Simulation summary

the second transition state in the aqueous oxidation of the Si-H bond of SiH(SiH3)2-H (a cluster model of silicon) by H2O2 with NH3 (3 further explicit waters, etchant at 1 mol/L, its parts already together, multistep oxidation; at this point: H-O forms, Si-H breaks and O-O breaks) was studied in ωB97M-V/SMD//B3LYP-D4, where its WBI(Si–H_leaving) equals 0.53, its partial charge on the central Si from IAO population analysis equals 0.50 e and its q_IAO(leaving H) equals -0.18 e.